Computed values

2H-WS$_{2}$ (space group P63/mmc) with Nb replacing 3.12% of the W atoms (5.7×10²⁰ cm⁻³) (neutral dopants periodically arranged in the layered bulk, cell fixed to the undoped r2SCAN+rVV10 one, spin-orbit interaction omitted) was studied in HSE06 on r²SCAN+rVV10 geometries (remark: this method missed its lab check), where its optical effective mass along c of the undoped host in the rigid-band approximation at the same hole concentration equals 0.861 m0 and its optical effective mass perpendicular to the c axis of the undoped host in the rigid-band approximation at the same hole concentration equals 0.659 m0.